Simulation summary

rhombohedral ScTaC<sub>2</sub> in R-3m, S-for-C substitution (S<sub>C</sub>), 1 out of 14 by PBEsol -> substitution energy E<sub>sub</sub> -1.12 eV
InAlNSb in R3m, C substituting for N, 1 in 7 by PBE (remark: doubtful: it includes the strain energy of another functional's geometry) -> substitution energy E<sub>sub</sub> 1.69 eV
gamma-HMnO2 in P21/c, F substituting for O (3-fold site), 1 in 16 by r2SCAN -> substitution energy E<sub>sub</sub> -0.33 eV
MgAu2PbSn2 in R3m, In substituting for Pb, 1 in 4 by LDA (remark: doubtful: it includes the strain energy of another functional's geometry) -> substitution energy E<sub>sub</sub> -0.38 eV
monoclinic SnSSe in Cm, Br-for-Se substitution (Br<sub>Se</sub>) (site 4 of 4), 1 out of 8 by PBE+D3(BJ) -> substitution energy E<sub>sub</sub> -0.41 eV
cubic YSb (yttrium monoantimonide) in F-43m, Zr-for-Y substitution (Zr<sub>Y</sub>), 1 out of 16 by PBEsol -> substitution energy E<sub>sub</sub> 1.59 eV
rhombohedral TiSn<sub>3</sub>S<sub>8</sub> in R-3m, Nb-for-Sn substitution (Nb<sub>Sn</sub>), 1 out of 12 by r²SCAN+rVV10 (remark: doubtful) -> substitution energy E<sub>sub</sub> -1.77 eV
orthorhombic ordered Ge<sub>0.5</sub>Si<sub>0.5</sub>O<sub>2</sub> in Cmmm, N-for-O substitution (N<sub>O</sub>) (next to 1 Ge and 2 Si), 1 out of 16 by PBEsol -> substitution energy E<sub>sub</sub> 4.46 eV
SiGe in P21, Sb substituting for Si (site 7 of 8), 1 in 16 by PBEsol (remark: doubtful: it includes the strain energy of another functional's geometry) -> substitution energy E<sub>sub</sub> 0.80 eV
monoclinic CdZn<sub>3</sub>SO<sub>3</sub> in Pm, Ga-for-Cd substitution (Ga<sub>Cd</sub>), at a (001) biaxial strain of +1.5% (ordered structure's axes), site fraction 1/4 by PET-OMat-S (machine-learned potential) -> substitution energy E<sub>sub</sub> -0.66 eV
monoclinic ordered Zr<sub>0.25</sub>Ti<sub>0.75</sub>O<sub>2</sub> in Pm, Nb-for-Ti substitution (Nb<sub>Ti</sub>) (site 3 of 3), 1 out of 6 by PBEsol -> substitution energy E<sub>sub</sub> 1.77 eV
monoclinic ordered In<sub>0.5</sub>Ga<sub>0.5</sub>Sb in Cm, Te-for-Sb substitution (Te<sub>Sb</sub>) (next to 1 Ga and 3 In), +2% biaxial strain in the (11-20) plane (cubic {110}), 1 in 18 substituted by r2SCAN (remark: doubtful: it includes the strain energy of another functional's geometry) -> substitution energy E<sub>sub</sub> 0.08 eV
thortveitite-type Mg2As2O7 in C2/m, P substituting for As, 1 in 6 by WC (remark: doubtful: it includes the strain energy of another functional's geometry) -> substitution energy E<sub>sub</sub> -4.36 eV
monoclinic ZnSiO<sub>3</sub> (zinc metasilicate) in C2/m, Cl-for-O substitution (Cl<sub>O</sub>) (next to 2 Si and 1 Zn), 1 out of 18 by PBEsol (remark: doubtful: it includes the strain energy of another functional's geometry) -> substitution energy E<sub>sub</sub> 4.64 eV
ZnAl2Se4 in I-4, Ge substituting for Al (site 1 of 2), 1 in 10 by PBE -> substitution energy E<sub>sub</sub> 2.34 eV
rhombohedral Y<sub>2</sub>NP in R-3m, La-for-Y substitution (La<sub>Y</sub>), 1 out of 14 by PBEsol -> substitution energy E<sub>sub</sub> 0.75 eV
Hg2SeTe in R3m, Cu substituting for Hg (next to 1 Se and 3 Te), 1 in 14 by r2SCAN -> substitution energy E<sub>sub</sub> 0.18 eV
hexagonal WMoSe<sub>2</sub>Te<sub>2</sub> in P-6m2, S-for-Se substitution (S<sub>Se</sub>), 1 out of 8 by vdW-DF-cx (remark: doubtful: it includes the strain energy of another functional's geometry) -> substitution energy E<sub>sub</sub> -0.67 eV
hexagonal BeF<sub>2</sub> (beryllium difluoride) in P6<sub>2</sub>22, Au-for-Be substitution (Au<sub>Be</sub>), 1 out of 9 by PET-OMat-S (machine-learned potential) -> substitution energy E<sub>sub</sub> 7.91 eV
trigonal ordered In<sub>0.5</sub>Ga<sub>0.5</sub>N in P3m1, P-for-N substitution (P<sub>N</sub>) (site 2 of 6), 1 out of 18 by MACE-MPA-0+D3(BJ) (machine-learned potential) -> substitution energy E<sub>sub</sub> 1.63 eV
trigonal AuCuSb<sub>2</sub> in P-3m1, Ag-for-Cu substitution (Ag<sub>Cu</sub>), 1 out of 9 by PBEsol -> substitution energy E<sub>sub</sub> 0.31 eV
tetragonal In<sub>2</sub>GaAlN<sub>4</sub> in I-4, Ti-for-In substitution (Ti<sub>In</sub>) (site 2 of 2), 1 out of 8 by SevenNet-0+D3(BJ) (machine-learned potential) -> substitution energy E<sub>sub</sub> -3.20 eV
orthorhombic HgZnSSe in Pmm2, P-for-Se substitution (P<sub>Se</sub>), 1 out of 8 by PBEsol -> substitution energy E<sub>sub</sub> 1.43 eV
monoclinic Ge<sub>2</sub>Sb<sub>2</sub>Te<sub>5</sub> (GST225) in Cm, Al-for-Ge substitution (Al<sub>Ge</sub>) (site 2 of 2), 1 out of 8 by PBEsol -> substitution energy E<sub>sub</sub> -0.41 eV